DFT results

Neutral $\mathrm{V_{Pd}}$ (site 3 of 3) in triclinic Pt$_{4}$Pd$_{5}$In$_{4}$ (P$\bar{1}$) (26-atom simulation cell, with respect to the elemental phases) was studied in PET-OMAD-S (machine-learned potential), where its ΔE$_{f}$ equals 1.09 eV.